Computed values

When monoclinic Li2Tl2NpTe4 in C2/m, monoclinic is calculated with DFT-HSE06, the calculated band gap is 1.30 eV. When triclinic Ag2AuIrCl8 in P-1, triclinic is calculated with DFT-HSE06, the calculated band gap is 0.68 eV. When trigonal NiRhIO6 in P-31c, trigonal is calculated with DFT-HSE06, the calculated band gap is 2.62 eV. When tetragonal Rb2VI2Cl4 in I4/mmm, tetragonal is calculated with DFT-HSE06, the calculated band gap is 1.40 eV. When tetragonal BaCu2S2 in I4/mmm, tetragonal is calculated with DFT-HSE06, the calculated band gap is 1.45 eV. In experiments on BaCu2S2 (phase not stated), the band gap is 2.3 eV. When Na4SrF6 in R-3c is calculated with DFT-HSE06, the calculated band gap is 6.86 eV. When C26H22N4O4 in P-1 is calculated with DFT-HSE06, the calculated band gap is 2.90 eV. When trigonal InGeTe3 in P-31m, trigonal is calculated with GW (G₀W₀@r2SCAN), the calculated band gap is 1.15 eV. We ran DFT-HSE06 on orthorhombic Rb2MgSn in Cmcm, orthorhombic and found that its calculated band gap is 0.44 eV. When tetragonal TiPd5In2 in I4/mmm, tetragonal is calculated with DFT-r2SCAN, the calculated band gap is 0.00 eV. We ran DFT-HSE06 on tetragonal Na2SrNp2O7 in I4/mmm, tetragonal and found that its calculated band gap is 2.54 eV. When C19H3Cl9N2S2 in P-1 is calculated with r2SCAN+rVV10, the calculated band gap is 1.93 eV.